DFT results

We ran DFT-PBEsol on ordered Sn0.5Ge0.5C3 (space group P63mc, #186) and found that its magnetic moment per atom is 0.00 μB/atom.